near-interface Al_Zn in an a-HfO2/a-InGaZn4O7 stack, 0.1 Å into the amorphous InGaZn4O7 from interface 1 by HISS (remark: one site in one model; shallow levels aren't counted) -> stable charge across the gap of amorphous InGaZn4O7 1 e
near-interface Si_Zn in an a-Al2O3/a-InGaZn4O7 stack, 2.6 Å into the amorphous InGaZn4O7 from interface 1 by HISS (remark: one site in one model; shallow levels aren't counted) -> stable charge across the gap of amorphous InGaZn4O7 2 e